First-principles data

compound	symmetry	theory	ΔH<sub>f</sub> [eV per atom]
cubic NiRu<sub>3</sub>Si<sub>8</sub>	Pm-3m	DFT-PBEsol	-0.38